First-principles data

1. Sr3ZnO4 in Cmmm: r²SCAN shifted to the HSE06 gap refractive index at long wavelengths 1.92, electronic permittivity 3.70, refractive index at 589 nm 1.97, birefringence at long wavelengths 0.035, birefringence at 589 nm 0.038, Abbe number 26
2. Hf2NiRu in #123: r²SCAN mean interband ε2 from 800 to 2500 nm 35
3. V8MoCr2 in #12: r²SCAN states at the Fermi level 1.25 per eV per atom
4. Cs2KInBr6 in P21/c: r²SCAN+rVV10 bulk over shear modulus 3.59, longitudinal sound speed 2.49 km/s, transverse sound speed 1.12 km/s, mean sound speed 1.27 km/s, Debye temperature 113 K, minimum lattice thermal conductivity 0.24 W/(m K)
5. NP-LaPdSn: r²SCAN mean Bader basin volume (La) 23.0 Å³, mean Bader basin volume (Pd) 24.4 Å³, mean Bader basin volume (Sn) 26.3 Å³
6. YNiIr2Al4 in #166: r²SCAN unscreened plasma energy of free electrons 4.55 eV, least unscreened plasma energy over polarisations 2.94 eV, lowest plasmon 17.73 eV, plasmonic quality −ε1/ε2 at 633 nm 0.07, sunlight absorbed by an opaque piece 41 %, daylight through a 10 nm film 31 %
7. Y6ZnTe5 in #12: r²SCAN+rVV10 calculated band gap 0.0 eV
8. ScHf4S8 in R-3m: r²SCAN absorption of a small sphere in water (400 to 700 nm) 8.1 μm²/μm³, absorption of a small sphere in water (700 to 1350 nm) 20 μm²/μm³
9. PrP5 in #11: r²SCAN electron density of states mass 0.58 m_e, effective density of conduction states at 300 K 1.1e+19 per cm³, distance to the next conduction band 0.71 eV, hole mass 0.69 m_e, hole density of states mass 0.81 m_e, effective density of valence states at 300 K 1.8e+19 per cm³
10. La2Pd6BAs in #166: r²SCAN plasma frequency 2.60 eV, rms Fermi velocity 3.82 ×10⁵ m/s, resistivity times mean free path 30.7 ×10⁻¹⁶ Ω m², lowest plasma frequency 2.37 eV, highest plasma frequency 2.99 eV, resistivity times mean free path along best axis 25.5 ×10⁻¹⁶ Ω m²
11. NpCoGe in P-1: r²SCAN mean Bader charge (Np) 1.20 e, mean Bader charge (Co) -0.29 e, mean Bader charge (Ge) -0.90 e
12. AgPtIO6 in #163: r²SCAN shifted to the HSE06 gap refractive index at 589 nm (across c) 2.73, refractive index at 589 nm (along c) 2.54